First-principles data

At the DFT-r2SCAN level, a random alloy of Ti0.75Zr0.25Si2 (Cmcm) shows an average nearest-neighbor distance d(Ti–Si) of 2.69 Å and an average nearest-neighbor distance d(Zr–Si) of 2.74 Å.